Computed values

Crystal & System & Functional & Remark & per-N average adsorption energy relative to gaseous NH$_3$ minus 3/2 gaseous H$_2$, negative if exothermic [eV] \\
\hline
a layer of atomic N on the Si-terminated ZrSi2(021) surface & axes c < a < b, 9.8 N atoms/nm² & r²SCAN+rVV10 on rescaled rev-vdW-DF2 geometries & the same calculation in rev-vdW-DF2 missed its lab check on pure metals; the layer reconstructs the surface, and other reconstructions may be lower & -0.06 \\